{"compound": "T-phase (P42/nmc) ZrO₂ (110) film with 6 layers of metal ions and vacuum on both sides", "system": "Miller indices referred to a 3.6 × 3.6 × 5.2 Å cell, NH substituted for O, 2 per 26 Å² surface cell on each side", "method": "r2SCAN+rVV10", "remark": "not checked against measurements; it may have no barrier to the lower form; only metastable", "surface stress along the cell's 5.08 Å edge (positive if tensile) [N/m]": -0.48, "surface stress perpendicular to the cell's 5.08 Å edge (positive if tensile) [N/m]": 1.67, "magnitude of the shear surface stress along the cell's 5.08 Å edge [N/m]": 0.04}